Computed values

1. aqueous [Ga(C5H10NO2S)(H2O)4]²⁺ ion, octahedral, singlet, ligand bound by 1 amine N and 1 carboxyl O; ligand, in any protonation state: L-methioninate: B3LYP-D4/C-PCM with no outer waters Ga–O coordination distance for the bound carboxyl group 1.931 Å, Ga–N coordination bond length for the ligand's amine group 2.042 Å, shortest Ga–OH2 bond length 2.017 Å, longest Ga–O(H2O) bond 2.039 Å